Calculated properties

crystal	case	method	remark	segregation energy for the energetically preferred site, interstitial solute in bulk NiSi as reference (negative = stable segregation) [eV]
interstitial B at the coincidence interface of Pnma NiSi(010) with Ta-terminated WC-type TaN(0001)	solute coverage 1 atom per 1.42 nm², 5:19 coincidence cell, 7.4° rotation, TaN strained 3.5% and -3%	PBEsol	not checked against measurements; an idealized interface, with no sites tried inside the TaN	-2.14